Simulation summary

compound	space group	system	functional	remark	surface energy [J/m2]
La2ScTiO6 (lanthanum scandium titanium oxide)	P21/c	(010)-oriented surface, 11.3 Å film	r²SCAN	-	1.2
Mn-Fe-Pt-Ni compound MnFe2Pt2Ni	P4/mmm	(110)-oriented surface, 7.6 Å film	PBEsol	not the ground state	2.3
ScGaN2 (scandium gallium nitride)	C2/m	(010)-oriented surface, 7.7 Å film	r2SCAN+rVV10	doubtful: the cell's symmetry or starting geometry may have kept it from a lower structure	2.8
Ca-Ag-Ga compound Ca6AgGa5	Cmmm	(010)-oriented surface, 15.3 Å film	r²SCAN	doubtful: it includes the strain energy of another functional's geometry	0.7